DFT results

| crystal | case | functional | remark | ground-state intrinsic atomic orbital (IAO) charge on the phosphorus atom [e] |
|---|---|---|---|---|
| Al2O3 on indium-terminated (001) InP | P atom (bonded to 1 P at 2.36 Å and 3 In at 2.46 to 2.57 Å; bonded to the added P; 2.2 Å into the InP from the interface) at P on In's site (charge 0; 0.4 Å into the InP from the interface) in a stack | HSE06 | one small model of the interface; this charge may be bound only by the small cell | -0.28 |